DFT results

surface reaction CH₃C(O)₂CHC(O)O(ads) + O(ads) → CH₃C(O)₂CC(O)O(ads) + OH(ads) on Rh(100)
functional: harmonic transition-state theory on optB88-vdW//rev-vdW-DF2
remark: the same calculation in rev-vdW-DF2 missed its lab check on barriers
log10 of the forward reaction rate per site in s⁻¹ at unit coverages and 200 °C: -4.2
log10 of the forward reaction rate per site in s⁻¹ at unit coverages and 300 °C: -1.2
log10 of the forward reaction rate per site in s⁻¹ at unit coverages and 400 °C: 0.9
log10 of the reverse rate constant in s⁻¹ at 300 °C, per site at unit coverages: -0.4

reaction MoH2(EtCp)2* + H* → MoH2(EtCp)* + EtCpH* on Mo(110) precovered with 9.1 H per nm², 1.75 nm² cell, EtCpH: 1-ethylcyclopentadiene
functional: harmonic transition-state theory on optB88-vdW//rev-vdW-DF2
remark: the same calculation in rev-vdW-DF2 missed its lab check on clean surfaces' barriers; an adsorbate's ring lies on the surface, and has nearly left its metal; the barrier may be too low, as DFT didn't follow the whole path; DFT didn't follow the whole path; may be too fast, as any rise to the separated fragments isn't counted
log10 of the forward reaction rate per site in s⁻¹ at unit coverages and 200 °C: -18.1
log10 of the forward reaction rate per site in s⁻¹ at unit coverages and 300 °C: -12.8
log10 of the forward reaction rate per site in s⁻¹ at unit coverages and 400 °C: -9.0